DFT results

[PET-OMat-S (machine-learned potential)] MgBe2Hg9S6Te6 (Cm): shear modulus (Hill average) = 15.40 GPa, Young's modulus (Hill average) = 41.14 GPa, highest zone-centre vibration of the computed cell = 541.9 cm⁻¹, energy of mixing from BeHg3S2Te2 and MgHg3S2Te2 in the R3m structure = -6.059 meV/atom, Poisson's ratio (Hill average) = 0.336, longitudinal speed of sound in a polycrystal = 3.052 km/s